Formula & Space group & System & lab value & Method & Result \\
\hline
Mo$_{2}$W$_{3}$Ta$_{2}$ & R$\bar{3}$m & - & - & PBEsol+DMFT at 600 K with a fixed double counting, paramagnetic & DMFT gap in the paramagnetic phase 0.0 eV; mass renormalisation factor within DMFT 1.02; DMFT electronic specific heat coefficient per formula unit 7.6 mJ/(mol K²); maximum root-mean-square z component of the instantaneous local moment in DMFT 1.71 μ_B; largest dynamically screened local magnetic moment along a single axis in the paramagnetic phase (DMFT) 0.09 μ_B \\
MoBiO$_{4}$ & C2/c & - & - & r²SCAN & compression modulus 100 GPa \\
CaSb$_{4}$Te$_{4}$ & P$\bar{3}$m1 & - & - & r²SCAN+rVV10 & magnetic moment per atom 0.00 Bohr magnetons per atom \\
Sb2O3 & Fd-3m & - & Sb2O3 (phase not stated): cohesive energy 4.14 eV per atom (heats of formation) & diffusion Monte Carlo on cohesion (with LDA's fixed nodes) & cohesive energy E$_{coh}$ from diffusion quantum Monte Carlo 4.13 eV atom⁻¹ \\
MoNb$_{2}$Te$_{4}$ & P6$_{3}$/m & - & - & r²SCAN+rVV10 & E$_{f}$ -0.44 eV atom⁻¹ \\
TaF & P$\bar{1}$ & - & - & PET-MAD, harmonic, on a structure that the potential relaxed and DFT didn't & lowest Γ-point optical phonon frequency from a machine-learned potential (negative if imaginary) -7 cm-1; highest Γ-point phonon frequency without LO-TO splitting (machine-learning potential) 753 cm-1; lowest phonon frequency at cell-doubling wavevectors from a machine-learning potential (negative if imaginary) -7 cm-1; upper limit of the phonon spectrum predicted by an ML potential 753 cm-1 \\
TaRuBa$_{2}$O$_{6}$ & Fm$\bar{3}$m & double counting: following, bands: pbesol, kelvin: 600 & - & PBEsol+DMFT at 600 K, paramagnetic & paramagnetic DFT+DMFT gap 0.4 eV; largest dynamically screened local magnetic moment along a single axis in the paramagnetic phase (DMFT) 0.88 μ_B; maximum root-mean-square z component of the instantaneous local moment in DMFT 1.38 μ_B \\
Ta$_{2}$ZrC$_{2}$ & P$\bar{3}$m1 & - & - & r²SCAN & E$_{f}$ -0.71 eV atom⁻¹ \\